Within PBEsol on HSE06 geometries, W on Si's site in 4H-SiC (space group P63mc) (4H polytype, charge -1, spin 3/2, on the hexagonal site of Si, about C3v symmetry, nucleus: C with 3 Si at 1.85 to 1.86 Å and 1 W at 2.03 Å, 2.03 Å from the atom with the most spin, mean of 3 alike) (remark: a mean over unlike nuclei or directions) is found to have a ¹³C Fermi contact term a of -7.51 MHz, a ¹³C anisotropic hyperfine parameter b (A∥ = a + 2b) of 0.53 MHz and a spin density integrated over the atom's Voronoi cell of 0.083 electrons.